VTiS3Se (P3m1) was studied in rVV10+SOC, where its density of states within about 0.2 eV of the Fermi energy equals 0.364 states/eV per atom, its largest local magnetic moment (spin contribution) equals 0.973 μB and its largest absolute orbital contribution to an atom's magnetic moment equals 0.008 μB.